- NiSi (Pnma), C migration by the interstitial mechanism, at the highest saddle for diffusion in three dimensions, C next to 3 Si and 3 Ni: r²SCAN shortest C-Si distance 1.79 Å, shortest C-Ni distance 2.05 Å, distance of C from the nearest ideal Si site 1.36 Å, length of C's hop 1.60 Å